According to RPBE//r2SCAN+rVV10, the reaction Cu(PMe3)* + PMe3(g) → Cu(PMe3)2* at a top Cu atom (originally bonded to 3 I) on CuI(110) facet (1.52 nm² cell) (remark: not checked against measurements; includes a rearrangement of the surface) has a reaction energy of the ligand uptake step of -0.13 eV. At the ωB97M-V//r2SCAN+rVV10 level, the reaction Ge(hfac)2* + Hhfac(g) → Ge(hfac)3* + H* (on O) at a top Ge atom (originally bonded to 5 O) on pristine rutile GeO2(110) (1.43 nm² cell) (remark: not checked against measurements; a state may be metastable; crowded by its periodic images; sensitive to the slab's thickness) shows a reaction energy of the ligand uptake step of -1.21 eV. At the r2SCAN+rVV10 level, the reaction Ag* + Cl* + HCOOH(g) → Ag(HCOO)* + HCl(g) at a top Ag atom (originally bonded to 4 Cl) on AgCl(100) (1.81 nm² cell) (remark: not checked against measurements; the whole slab distorted, so it may not be the real surface) shows a reaction energy of the ligand uptake step of 0.67 eV. According to rev-vdW-DF2//r2SCAN+rVV10, the reaction Mg(tfac)* + F* + Htfac(g) → Mg(tfac)2* + HF(g) (tfac = trifluoroacetylacetonate) at a top Mg atom (originally bonded to 5 F) on MgF2(110) facet (1.58 nm² cell) (remark: not checked against measurements; a state may be metastable) has a reaction energy of the ligand uptake step of 0.69 eV.